r2SCAN+rVV10 run on few-layer WS2 (5 layers, AbA BaB AcA BaB AbA stacking order), atomic planes listed from the bottom, A/B/C for anions and a/b/c for cations (remark: not checked against measurements) finished: mean electrostatic potential at layer 5's atoms minus layer 4's (from the bottom) = -7.2 mV, electron transfer upward from layer 4 to layer 5 = 0.10 ×10¹² cm⁻²